First-principles data

## AlB2-type NbB2 [P6/mmm], neutral Nb vacancy, 24-atom cell
SCAN results
average DOS within approximately ±0.4 eV of the Fermi level: 0.234 states/eV per atom